Within detailed balance with unit sticking on optB88-vdW//rev-vdW-DF2, MoF5 on the (321) surface of molybdenum (remark: the same calculation in rev-vdW-DF2 missed its lab check on binding energies; some starts fell apart, so it may be short-lived) is found to have a log10 k_des(200 °C) in s⁻¹ of -31.7, a log10 k_des(300 °C) in s⁻¹ of -23.0 and a log10 k_des(400 °C) in s⁻¹ of -16.8.
Within detailed balance with unit sticking on r2SCAN+rVV10//rev-vdW-DF2, CH2CHCHCH2 adsorbed on Ru(0001) (remark: the same calculation in rev-vdW-DF2 missed its lab check on binding energies) is found to have a log10 k_des(200 °C) in s⁻¹ of -13.0, a log10 k_des(300 °C) in s⁻¹ of -7.6 and a log10 k_des(400 °C) in s⁻¹ of -3.8.